Computed values

We ran r2SCAN+D4 on Al4Te2SeS [P3m1] (+3% biaxial strain in (0001), no Poisson relaxation) and found that its strain energy is 16.08 meV per atom and its mean biaxial stress (tension positive) is 2.974 GPa.
When NbW3S7Se [Pm] (biaxially strained by -2% in the (001) plane) is calculated with GFN1-xTB (tight binding), the strain energy is 8.753 meV per atom and the mean biaxial stress (tension positive) is -4.401 GPa.
We ran PET-OMat-S (machine-learned potential) on ilmenite-type manganese metatitanate (-4.5% biaxial strain in (0001), no Poisson relaxation) and found that its strain energy is 66.34 meV per atom and its mean biaxial stress (tension positive) is -22.90 GPa.
When Sr2AlNbO6 [P4/mmm] (+1.6% biaxial strain in the (001) plane) is calculated with optB88-vdW, the strain energy is 6.863 meV per atom and the mean biaxial stress (tension positive) is 5.596 GPa.
We ran SevenNet-l3i5 (machine-learned potential) on InAlO3 [R3c] (biaxially strained by +4.5% in the (0001) plane) and found that its strain energy is 52.99 meV per atom and its mean biaxial stress (tension positive) is 16.81 GPa.
When GaAlO3 [Cm] (biaxially strained by +3% in the (100) plane) is calculated with PET-OMat-S (machine-learned potential), the strain energy is 14.09 meV per atom and the mean biaxial stress (tension positive) is 7.008 GPa.
We ran PBEsol on Sc3InGaN5 [Cm] (+2.4% biaxial strain in (001), no Poisson relaxation) and found that its strain energy is 17.91 meV per atom and its mean biaxial stress (tension positive) is 10.34 GPa.
When Mg4Zn3O7 [Cm] (under uniaxial strain of +3% in the [001] direction, other dimensions fixed) is calculated with SevenNet-l3i5 (machine-learned potential), the strain energy is 7.900 meV per atom and the uniaxial stress (tension positive) is 8.549 GPa.
We ran PBEsol on Y2Sc2InN5 [I4/mmm] (-0.8% biaxial strain in the (001) plane) and found that its strain energy is 1.977 meV per atom and its mean biaxial stress (tension positive) is -3.092 GPa.
We ran PBE+D3(BJ) on SbSI (antimony sulphoiodide) [P21/m] (ε_[100] = -1%, uniaxial) and found that its strain energy is 0.309 meV per atom and its uniaxial stress (tension positive) is -0.308 GPa.
When CaFCl [P63/mmc] (-1% biaxial strain in the (11-20) plane) is calculated with PBE+D3(BJ), the strain energy is 0.884 meV per atom and the mean biaxial stress (tension positive) is -0.766 GPa.
We ran PBE on SnSi4C5 [P3m1] (biaxially strained by -3.6% in the (0001) plane) and found that its strain energy is 50.39 meV per atom and its mean biaxial stress (tension positive) is -20.41 GPa.